Simulation summary

When filled skutterudite Ru<sub>4</sub>LaSb<sub>12</sub> (r2SCAN structure) is calculated with r2SCAN + Boltzmann transport with a constant mean free path (remark: this method missed its lab check), the ordinary weak-field Hall coefficient at 295 K (negative if electron-like) is 15.7 ×10⁻¹⁰ m³/C.